Formula	Functional	Seebeck coefficient with 10²¹ electrons per cm³ at 600 K, with scattering in proportion to the density of states [μV/K]	Seebeck coefficient with 10²¹ holes per cm³ at 600 K, with scattering in proportion to the density of states [μV/K]
zincblende GeSi	Boltzmann transport with scattering in proportion to the density of states (r²SCAN's bands fitted to HSE06's, with spin-orbit coupling)	-38	35